DFT results

Task: estimate the PBEsol result for the trigonal Rb<sub>2</sub>NaMnH<sub>6</sub> (11-20) surface in No. 164 (11.9 Å film).
Answer: surface energy σ 0.24 J/m^2

Q: What does CHGNet 0.3.0 (machine-learned potential) give for the monoclinic Pb<sub>5</sub>SnS<sub>6</sub> (010) surface in No. 12 (12.5 Å film)?
A: The surface energy σ is 0.17 J/m^2.

Q: What does r2SCAN give for the (100) surface of Ni5Cu6 in C2/m (12.2 Å film)?
A: The surface energy σ is 2.51 J/m^2.

Task: estimate the MACE-MPA-0 (machine-learned potential) result for the tetragonal MoNi<sub>8</sub> (100) surface in No. 139 (3.7 Å film).
Answer: surface energy σ 2.32 J/m^2

Q: What does LDA give for the (11-20) surface of CaAlSiH in P3m1 (6.2 Å film) (remark: doubtful: it includes the strain energy of another functional's geometry)?
A: The surface energy σ is 1.16 J/m^2.

Task: estimate the WC result for the monoclinic ZnGePAs (010) surface in No. 9 (3.9 Å film) (remark: doubtful: it includes the strain energy of another functional's geometry).
Answer: surface energy σ 0.64 J/m^2

Q: What does r2SCAN give for the (10-10) surface of Hf2IrAl3 in P63/mmc (4.5 Å film)?
A: The surface energy σ is 1.90 J/m^2.

Q: What does HSE06 give for the monoclinic InAl<sub>3</sub>AsSb<sub>3</sub> (010) surface in No. 8 (10.8 Å film)?
A: The surface energy σ is 0.54 J/m^2.

Task: estimate the SOGGA result for the tetragonal RuIr<sub>2</sub>NiAl<sub>4</sub> (110) surface in No. 99 (4.2 Å film) (remark: doubtful: it includes the strain energy of another functional's geometry).
Answer: surface energy σ 2.57 J/m^2

Task: estimate the r2SCAN result for the monoclinic Ba<sub>4</sub>Sr<sub>3</sub>Ca<sub>2</sub> (010) surface in No. 12 (13.3 Å film).
Answer: surface energy σ 0.37 J/m^2

Q: What does PBEsol give for the (110) surface of Ti3Co2Al in P4/mmm (4.0 Å film)?
A: The surface energy σ is 1.94 J/m^2.

Task: estimate the WC result for the monoclinic CuAlSeTe (010) surface in No. 9 (4.1 Å film) (remark: doubtful: it includes the strain energy of another functional's geometry).
Answer: surface energy σ 0.42 J/m^2

Q: What does HSE06 give for the trigonal Sc<sub>3</sub>HfC<sub>2</sub>S<sub>2</sub> (11-20) surface in No. 156 (5.1 Å film) (remark: doubtful: it includes the strain energy of another functional's geometry)?
A: The surface energy σ is 2.11 J/m^2.

Q: What does optB86b-vdW give for the cubic HfZrMoZn (110) surface in No. 216 (9.3 Å film) (remark: doubtful: it includes the strain energy of another functional's geometry)?
A: The surface energy σ is 2.04 J/m^2.

Task: estimate the PET-OMAD-S (machine-learned potential) result for the rhombohedral Ga<sub>3</sub>AlN<sub>2</sub>P<sub>2</sub> (11-20) surface in No. 160 (3.5 Å film).
Answer: surface energy σ 0.52 J/m^2

Q: What does PBEsol give for the (001) surface of Na2IrO4 in C2/m (15.7 Å film) (remark: doubtful)?
A: The surface energy σ is 0.40 J/m^2.